| crystal | symmetry | case | functional | remark | result | experimental value |
|---|---|---|---|---|---|---|
| FeCo5 | - | thin (010)-oriented layer, approx. thickness 10 Å, Ni instead of the outermost Co | PBEsol | - | mean nearest-neighbour distance 2.408 Å; distance between the outermost atomic planes 8.634 Å; shortest interatomic distance between a substituted site and the remainder of the film 2.408 Å | - |
| TiPdSi | Pnma | As_Si, 1-in-16 replacement | PET-OMat-S (machine-learned potential) | - | substitution energy E_sub 0.19 eV | - |
| TiTa6Nb2 | P-3m1 | - | HSE06 | doubtful: it includes the strain energy of another functional's geometry | formation energy 0.02 eV/atom | - |
| PdAu3In2 (001) | C2/m | d_slab = 8.9 Å | PBEsol | - | mean nearest-neighbour distance 2.779 Å; slab thickness d between the centres of the outermost atoms 6.934 Å; shortest interatomic distance d_min 2.743 Å | - |
| W2Cr2CN3 | P-6m2 | neutral C_i, relative to the pure elements, supercell of 32 atoms | optB88-vdW | doubtful: it includes the strain energy of another functional's geometry | formation enthalpy 3.80 eV | - |
| NpOSe | P4/nmm | (100) surface, 5.7 Å film | PBEsol | - | E_surf 1.17 J/m^2 | - |
| ordered ZnSe0.125Te0.875 | P3m1 | neutral V_Te (site 4 of 7), relative to the pure elements, supercell of 48 atoms | vdW-DF3-opt1 | doubtful: it includes the strain energy of another functional's geometry | formation enthalpy 3.13 eV | - |
| PrCu2Ge2 | I4/mmm | neutral V_Pr, supercell size: 25 atoms | PBEsol+SOC | - | mean density of states in a window of roughly ±0.4 eV centred on EF 1.230 states/eV per atom; total magnetization of the cell 8.263 μ_B; largest local magnetic moment (spin contribution) 1.874 μ_B; maximum on-site orbital magnetic moment (absolute value) 1.555 μ_B | - |
| γ-InSe | R3m | Re substituting for In (site 2 of 2), 1 in 14 | PBEsol | doubtful | theoretical largest Eg near the Fermi energy 0.215 eV | undoped InSe (rhombohedral, R3m): band gap 1.32 eV (indirect) |
| SnPb4Se5S | C2/m | - | r2SCAN | - | crystal density 7.130 g/cm³; mean nearest-neighbour distance 2.814 Å; length of lattice vector a 13.11 Å; unit cell dimension b 6.047 Å; unit-cell parameter c 8.552 Å; angle β between the conventional lattice vectors a and c 109.3 deg | - |
| Ag2AlF5 (100) | Immm | d_slab = 9.2 Å | HSE06 | - | electron affinity 3.86 eV | - |
| CeRu4Sn6 | I-42m | (001) surface, 14.6 Å film | LDA | doubtful: it includes the strain energy of another functional's geometry | E_surf 1.65 J/m^2 | - |